Compound & Case & Method & Result \\
\hline
Al/Ta co-substituted Pca2₁ Hf0.5Zr0.5O2 (Al on 6.25% of cation sites, Ta on 6.25% of cation sites) & (001) film, 0% biaxial strain, Hf14Zr14Al2Ta2O64 SQS cell, homogeneous polarization switching with polar and spacer layers interchanged & r2SCAN+rVV10 & volume per cation site at the transition state 33.38 Å3; calculated Eg (at the transition state) 4.26 eV \\
wurtzite GaN with 18.8% Mg on the cation sublattice compensated by V_N on 6.25% of N sites & stress-free, single Ga39Mg9N45 special quasirandom structure, lowest-barrier path found without constraints for polarization reversal in 48 formula units & r2SCAN+rVV10 & volume per cation site at the transition state 24.27 Å3; axial ratio c/a of the saddle-point configuration 1.644; calculated Eg (at the transition state) 0.78 eV \\
layered hexagonal (held flat) GaN with Ca on 16.7% of the cation sites and Zr on 16.7% of the cation sites & clamped to the wurtzite phase's (0001) plane at 0% biaxial strain, one quasi-random Ga32Ca8Zr8N48 cell & r2SCAN+rVV10 & volume per cation 24.51 Å3; c/a ratio 1.498; half the trace of the in-plane stress tensor (tensile positive) -13.3 GPa \\
wurtzite AlN with Zn on 8.33% of the cation sites and Hf on 8.33% of the cation sites & (0001) film at -3% biaxial strain, one quasi-random Al40Zn4Hf4N48 cell, uniform polarization reversal through the layered hexagonal structure & r2SCAN+rVV10 & volume per cation site at the transition state 19.40 Å3; axial ratio c/a of the saddle-point configuration 1.553; calculated Eg (at the transition state) 2.66 eV \\
Pca2₁ ZrO2 with an uncompensated oxygen-vacancy concentration of 3.12% of the O sublattice & (001) film at 0% biaxial strain, Zr32O62 cell, lowest unconstrained path found for polarization reversal in 32 formula units & r2SCAN+rVV10 & volume per cation site at the transition state 33.71 Å3; calculated Eg (at the transition state) 1.53 eV \\
HfO2, tetragonal, S.G. P42/nmc, cation sites 3.12% Mg and 3.12% Mo & no applied stress, one SQS realization with cell contents Hf30MgMoO64 & r2SCAN+rVV10 & volume per cation 33.01 Å3 \\
La/Nb co-substituted Pca2₁ ZrO2 (La on 6.25% of cation sites, Nb on 6.25% of cation sites) & coherent with the (001) plane of the polar phase at -2% biaxial strain, in its own most stable orientation, one SQS supercell (Zr28La2Nb2O64) & r2SCAN+rVV10 & volume per cation 34.43 Å3; half the trace of the in-plane stress tensor (tensile positive) -1.1 GPa \\
polar orthorhombic (Pca21) HfO2 with Ba on 6.25% of the cation sites and Nb on 12.5% of the cation sites & stress-free, one quasi-random Hf26Nb4Ba2O64 cell, uniform polarization reversal with oxygen crossing the cation planes, through Pbcm & r2SCAN+rVV10 & volume per cation site at the transition state 33.54 Å3; calculated Eg (at the transition state) 3.17 eV \\
antipolar orthorhombic (Pbca) ZrO2 doped with 6.25 cat.% Ca, charge-compensated by oxygen vacancies on 3.12% of the O sites & coherent with the (111) plane of the polar phase at 0% biaxial strain, in its own most stable orientation, one SQS supercell (Zr30Ca2O62) & r2SCAN+rVV10 & volume per cation 34.06 Å3; half the trace of the in-plane stress tensor (tensile positive) 0.4 GPa \\
Y-doped polar orthorhombic Hf0.5Zr0.5O2 (Pca2₁) with Y on 12.5% of cation sites and charge-compensating vacancies on 3.12% of O sites & coherent with the (111) plane of the polar phase at 0% biaxial strain, in its own most stable orientation, one SQS supercell (Hf14Zr14Y4O62) & r2SCAN+rVV10 & volume per cation 34.26 Å3; half the trace of the in-plane stress tensor (tensile positive) 0.5 GPa \\
Be and Si co-doped wurtzite GaN (25% and 25% of cation sites, respectively) & stress-free, single Ga24Be12Si12N48 special quasirandom structure, lowest-barrier path found without constraints for polarization reversal in 48 formula units & r2SCAN+rVV10 & volume per cation site at the transition state 20.14 Å3; axial ratio c/a of the saddle-point configuration 1.642; calculated Eg (at the transition state) 3.01 eV \\
layered hexagonal (held flat) AlN with Ca on 16.7% of the cation sites and Si on 16.7% of the cation sites & clamped to the wurtzite phase's (0001) plane at +3% biaxial strain, one quasi-random Al32Ca8Si8N48 cell & r2SCAN+rVV10 & volume per cation 20.62 Å3; c/a ratio 1.355; half the trace of the in-plane stress tensor (tensile positive) -10.7 GPa \\